Calculations on adsorbed CO on the Ni/Si-terminated (111) surface of NiSi (1.16 nm² cell) with rev-vdW-DF2 yield a work function at a coverage of 0.9 per nm² of 5.08 eV, a q_Bader per adsorbate (average, 0.9 nm⁻²) of -2.22 e, a work function at a coverage of 3.5 per nm² of 5.30 eV, a q_Bader per adsorbate (average, 3.5 nm⁻²) of -1.70 e, a work function at a coverage of 5.2 per nm² of 5.24 eV and a q_Bader per adsorbate (average, 5.2 nm⁻²) of -1.20 e.

With RPBE//r²SCAN+rVV10, we obtain for F adsorbed on clean W(110), coverage 14.2 nm⁻² (0.85 nm² cell) (remark: r2SCAN+rVV10 missed its lab check on level shifts) a work function of 5.18 eV and a shift in work function (ΔΦ) caused by the surface modification of 0.53 eV.

With r2SCAN, we obtain for a freestanding 0.7 nm thick membrane with (110) surface orientation, made of cubic tantalum (Ta) [Im3̄m] (3 atomic layers, with 6.5 O atoms/nm² adsorbed in an ordered layer on the top face) (remark: this method missed its lab check on elements' work functions) a mean work function φ (upper and lower surfaces) of 4.81 eV.

Calculations on C₆H₆* on Ru(101̄1) (1.59 nm² cell) with rev-vdW-DF2 (remark: a forced packing, past saturation) yield a work function at a coverage of 3.2 per nm² of 3.59 eV and a q_Bader per adsorbate (average, 3.2 nm⁻²) of -0.54 e.

Calculations on layer of I adatoms on the (0001) surface of Co (0.85 nm² cell) with rev-vdW-DF2 yield a work function at a coverage of 1.2 per nm² of 4.91 eV, a q_Bader per adsorbate (average, 1.2 nm⁻²) of -0.23 e, a work function at a coverage of 2.4 per nm² of 4.72 eV, a q_Bader per adsorbate (average, 2.4 nm⁻²) of -0.24 e, a work function at a coverage of 3.5 per nm² of 4.61 eV and a q_Bader per adsorbate (average, 3.5 nm⁻²) of -0.25 e.

With r2SCAN, we obtain for a free-standing 1 nm diameter [110] nanowire of CoSi [P213] (46 atoms per repeat, as Co23Si23) (remark: this method missed its lab check on elements' work functions; magnetic here, unlike the bulk, perhaps spuriously) a work function of 4.57 eV.

With r²SCAN+rVV10, we obtain for epitaxial Re strained to the in-plane lattice of Cu(110) (2 monolayers) a work function of 5.09 eV, a shortest bond from the contact layer to a substrate Cu atom of 2.64 Å, a Bader partial charge per atom in the first layer of 0.06 e, a top-layer spin magnetic moment per atom (Hirshfeld, absolute value) of 0.00 μB and a top-layer εd relative to EF of -1.22 eV.

With RPBE on rescaled r²SCAN geometries, we obtain for an unsupported nanowire of diameter 0.56 nm with its axis along [111], made of cubic rhodium (Rh) [Fm3̄m] (12 atoms per repeat) (remark: this method missed its lab check on elements' work functions) a work function of 4.26 eV.

With r²SCAN+rVV10, we obtain for a single Mo adatom on freestanding monolayer graphene with a divacancy edged by 4 alternating N and O dopants (where it lands, in a periodic sheet of 70 atoms) an adatom-side work function of 3.60 eV.

Calculations on a C5H5 adsorbate layer on RhAl(110) terminated by both Al and Rh (1.01 nm² cell) with rev-vdW-DF2 (remark: at best metastable in rev-vdW-DF2; a forced packing, past saturation; lies above a mixture of thinner and denser layers in rev-vdW-DF2) yield a work function at a coverage of 4.9 per nm² of 4.51 eV and a q_Bader per adsorbate (average, 4.9 nm⁻²) of -0.44 e.

Calculations on a freestanding 0.61 nm thick membrane with (111) surface orientation, made of cubic cobalt disilicide (CoSi₂) [Fm3̄m] (6 atomic layers, both faces Si-terminated and cut 0.77 Å above the next Co layer) with RPBE on rescaled r²SCAN geometries (remark: this method missed its lab check on elements' work functions) yield a work function of 5.06 eV.

Calculations on an adlayer of N(CH3)2 on Si-terminated tetragonal WSi2(112) (1.24 nm² cell) with rev-vdW-DF2 (remark: the surface itself rearranges) yield a work function at a coverage of 5.6 per nm² of 3.41 eV, a q_Bader per adsorbate (average, 5.6 nm⁻²) of -0.75 e, a work function at a coverage of 6.4 per nm² of 3.28 eV and a q_Bader per adsorbate (average, 6.4 nm⁻²) of -0.76 e.